First-principles data

With r2SCAN+rVV10, we obtain for a surface Ru atom (bonded to H, O and 9 Ru, and to B of the adsorbate; 1.0 Å below the adsorbate-free surface's top heavy atom; one of 2 alike) beside reacted B2H6 (split into B2H5 (on Ru) and H (on Ru)) on O-precovered Ru(0001) (0.25 ML, hcp sites, 2×2) (adsorption density 0.99 nm⁻²) (remark: other products may be lower) a d_Ru-H of 1.74 Å, a d_Ru-O of 2.04 Å, a Ru-Ru bond length (min) of 2.56 Å, a maximum Ru–Ru bond length of 2.88 Å and a Ru(surface)-B(adsorbate) bond distance of 2.32 Å.